Calculated properties

r²SCAN+rVV10 predicts that the etch step *Cu + *H → CuH(g) (the Cu is an adatom, and takes H from the terrace) on Cu(100) at a terrace loading of 1.0 H/nm² (surface unit cell of 1.01 nm²) has an interatomic Cu-H distance in the activated complex (bond made by the reaction) of 2.18 Å, a Cu–H distance at the saddle point, shorter of two bonds broken by the reaction of 1.73 Å, a Cu-H distance at the transition state, a bond that the reaction breaks, longer of two of 2.31 Å and a lower limit of the imaginary vibrational frequency at the transition state of 513 cm^-1.